PBEsol ΔSCF on r2SCAN+rVV10 geometries run on Ge(100)-(2×1), with one H on each dimer atom, surface Ge atom (bonded to H and 2 Ge, and to Ga of the adsorbate; 0.2 Å above the adsorbate-free surface's top heavy atom) beside reacted GaMe3 (split into C2H6Ga (on Ge) and CH3 (on Ge)), coverage 0.78 per nm² (remark: its lab check passed, but had no case like this; a 3p hole stands in for the 3d one; other products may be lower) finished: Ge 3d5/2 core-level binding energy (CLBE, from the surface's pre-adsorption vacuum level, aligned to one measured peak) = 33.66 eV, Ge 3d5/2 binding energy shift relative to the substrate peak = -0.04 eV